Within DFT-PBEsol, orthorhombic WHfO$_{4}$ (Cmmm) is found to have a density of 9.975 g/cm³, a mean distance to the nearest neighbour of 2.025 Å, a lattice constant a of 6.768 Å, a lattice constant b of 6.941 Å, a lattice constant c of 3.022 Å and a mean distance from the Hf site to its 6 nearest neighbours of 2.061 Å.
monoclinic Ga$_{2}$AlBN$_{4}$ (Pm) (on the lattice of In2AlBN4) was studied in DFT-PBEsol, where its electron effective mass equals 0.22 m_e.
Within PBE+D3(BJ), gamma-indium(II) selenide (-1.6% uniaxial strain along [11-20]) is found to have a mean transverse strain of 0.438 %.
Nb3SnS8 (Imm2) was studied in rev-vdW-DF2 (remark: doubtful), where its density of states within about 0.4 eV of the Fermi level equals 0.574 states/eV per atom.